Compound & Symmetry & Case & Theory & Result \\
\hline
GaTaO$_4$ & F$\bar{4}$3m, No. 216 & fixed GaVO$_4$ cell & r²SCAN & average nearest-neighbor distance 1.737 Å; average distance from the Ta site to its 4 nearest neighbors 1.783 Å \\
rock-salt VC & Fm-3m & +3.38% shear strain between [110] and [001] & GGA-PBEsol & average nearest-neighbor distance 2.058 Å; shortest V nearest-neighbour distance 2.058 Å; maximum distance from V to its first-shell neighbors 2.058 Å \\
In4NSbPAs & Cm & +1.5% uniaxial strain along [010], other dimensions held & r²SCAN & average nearest-neighbor distance 2.433 Å; shortest P nearest-neighbour distance 2.564 Å; maximum distance from P to its first-shell neighbors 2.600 Å \\
YTiCu & P4/nmm, No. 129 & fixed YScCu cell & r²SCAN & average nearest-neighbor distance 2.727 Å; average distance from the Ti site to its 4 nearest neighbors 2.628 Å \\
InGa$_2$Si & Pmmm, No. 47 & fixed InGa$_2$Al cell & r²SCAN & average nearest-neighbor distance 2.805 Å; average distance from the Si site to its 12 nearest neighbors 2.838 Å \\
MgZrIrAl & F-43m & on the lattice of MgZrIrIn & r²SCAN & average nearest-neighbor distance 2.857 Å; average distance from the Al site to its 8 nearest neighbors 2.857 Å \\
HgSbP & Cm, No. 8 & +1.6% [010] uniaxial strain, lateral dimensions fixed & r²SCAN+D3(BJ) & average nearest-neighbor distance 2.849 Å; shortest Hg nearest-neighbour distance 3.409 Å; maximum distance from Hg to its first-shell neighbors 3.766 Å \\
Zn2Ga3AlO8 & R-3m & +3% biaxial strain in the (0001) plane, other dimensions held & r²SCAN & average nearest-neighbor distance 1.977 Å; shortest Zn nearest-neighbour distance 1.980 Å; maximum distance from Zn to its first-shell neighbors 2.031 Å \\
Cu2InGaSe2Te2 & C2 & +3% biaxial strain in the (001) plane, other dimensions held & r²SCAN & average nearest-neighbor distance 2.546 Å; shortest Se nearest-neighbour distance 2.469 Å; maximum distance from Se to its first-shell neighbors 2.681 Å \\
Y$_3$Ni$_2$Au & P4/mmm, No. 123 & fixed Y$_3$Ni$_2$Cu cell & r²SCAN & average nearest-neighbor distance 2.923 Å; average distance from the Au site to its 8 nearest neighbors 3.036 Å \\
Ba$_2$BiTaO$_6$ & C2/m, No. 12 & +2% [001] uniaxial strain, lateral dimensions fixed & r²SCAN & average nearest-neighbor distance 2.186 Å; shortest O nearest-neighbour distance 1.998 Å; maximum distance from O to its first-shell neighbors 2.007 Å \\
ZrGeO$_4$ & Pmn2$_1$, No. 31 & fixed TiGeO$_4$ cell & r²SCAN & average nearest-neighbor distance 1.887 Å; average distance from the Zr site to its 6 nearest neighbors 2.016 Å \\
MoRh & P$\bar{6}$m2, No. 187 & fixed RuRh cell & r²SCAN & average nearest-neighbor distance 2.659 Å; average distance from the Mo site to its 12 nearest neighbors 2.683 Å \\
ZrTa$_2$Rh$_9$ & P$\bar{3}$m1, No. 164 & +2% [11$\bar{2}$0] uniaxial strain, lateral dimensions fixed & r²SCAN & average nearest-neighbor distance 2.725 Å; shortest Ta nearest-neighbour distance 2.723 Å; maximum distance from Ta to its first-shell neighbors 2.802 Å \\
HP3-SiS$_2$ & - & +2.25% [110]/[001] shear strain & r²SCAN & average nearest-neighbor distance 2.136 Å; shortest S nearest-neighbour distance 2.134 Å; maximum distance from S to its first-shell neighbors 2.142 Å \\
TaPd$_2$Ni & P4/mmm, No. 123 & (001) plane strained biaxially by -3.6%, remaining dimensions unchanged & r²SCAN & average nearest-neighbor distance 2.611 Å; shortest Ta nearest-neighbour distance 2.611 Å; maximum distance from Ta to its first-shell neighbors 2.685 Å \\
wurtzite ZnTe & P63mc & +1.5% biaxial strain in the (10-10) plane, other dimensions held & r²SCAN & average nearest-neighbor distance 2.665 Å; shortest Te nearest-neighbour distance 2.665 Å; maximum distance from Te to its first-shell neighbors 2.686 Å \\
Sn5SSe2Te2 & R3m & on the lattice of Ge5SSe2Te2 & r²SCAN & average nearest-neighbor distance 2.901 Å; average distance from the Sn site to its 6 nearest neighbors 2.925 Å \\
ordered Hf$_{0.5}$Ti$_{0.5}$S$_2$ & P$\bar{3}$m1, No. 164 & (0001) plane strained biaxially by +3.6%, remaining dimensions unchanged & r²SCAN+D3(BJ) & average nearest-neighbor distance 2.510 Å; shortest Hf nearest-neighbour distance 2.542 Å; maximum distance from Hf to its first-shell neighbors 2.542 Å \\
Zr$_6$CN$_5$ & P$\bar{3}$1m, No. 162 & fixed Nb$_6$CN$_5$ cell & r²SCAN & average nearest-neighbor distance 2.207 Å; average distance from the Zr site to its 6 nearest neighbors 2.213 Å \\
Zn$_2$Ge$_2$P$_3$Sb & C2, No. 5 & fixed Zn$_2$Ge$_2$P$_3$As cell & r²SCAN & average nearest-neighbor distance 2.337 Å; average distance from the Sb site to its 4 nearest neighbors 2.542 Å \\
Li2ZnGeS4 & I-42m & on the lattice of Li2ZnGeSe4 & r²SCAN & average nearest-neighbor distance 2.374 Å; average distance from the S site to its 4 nearest neighbors 2.471 Å \\
Hg$_3$SSe$_2$ & I$\bar{4}$m2, No. 119 & fixed Cd$_3$SSe$_2$ cell & r²SCAN & average nearest-neighbor distance 2.605 Å; average distance from the Hg site to its 4 nearest neighbors 2.619 Å \\
PdAu$_4$Sn & C2/m, No. 12 & (010) plane strained biaxially by +2.25%, remaining dimensions unchanged & r²SCAN & average nearest-neighbor distance 2.856 Å; shortest Pd nearest-neighbour distance 2.895 Å; maximum distance from Pd to its first-shell neighbors 3.089 Å \\
TiNi$_2$Si$_2$ & P4/mbm, No. 127 & fixed MoNi$_2$Si$_2$ cell & r²SCAN & average nearest-neighbor distance 2.403 Å; average distance from the Ti site to its 14 nearest neighbors 2.759 Å \\
Sr$_3$PbO$_4$ & Pm$\bar{3}$m, No. 221 & fixed Sr$_3$CaO$_4$ cell & HSE & average nearest-neighbor distance 2.539 Å; average distance from the Pb site to its 6 nearest neighbors 2.539 Å \\
Tl$_2$Ga$_2$Se$_3$Te & R3m, No. 160 & (0001) plane strained biaxially by +2.4%, remaining dimensions unchanged & r²SCAN+D3(BJ) & average nearest-neighbor distance 2.627 Å; shortest Tl nearest-neighbour distance 2.716 Å; maximum distance from Tl to its first-shell neighbors 2.849 Å \\
Ca$_6$S$_5$Se & C2/m, No. 12 & -3% [100] uniaxial strain, lateral dimensions fixed & r²SCAN & average nearest-neighbor distance 2.802 Å; shortest Ca nearest-neighbour distance 2.765 Å; maximum distance from Ca to its first-shell neighbors 2.898 Å \\
BaAs & P-6m2 & on the lattice of BaSb & r²SCAN & average nearest-neighbor distance 3.116 Å; mean radius of the first coordination shell around the arsenic site 2.639 Å \\
K$_3$LuBr$_6$ & C2/m, No. 12 & fixed K$_3$LaBr$_6$ cell & r²SCAN & average nearest-neighbor distance 2.952 Å; average distance from the Lu site to its 6 nearest neighbors 2.770 Å \\
K2GeBr4 & C2/m & on the lattice of K2SnBr4 & HSE & average nearest-neighbor distance 3.008 Å; average distance from the Ge site to its 6 nearest neighbors 2.880 Å \\
Ca$_4$Bi$_2$O & I4/mmm, No. 139 & +2.25% [001]/[110] shear strain & HSE & average nearest-neighbor distance 2.716 Å; shortest Ca nearest-neighbour distance 2.369 Å; maximum distance from Ca to its first-shell neighbors 2.705 Å \\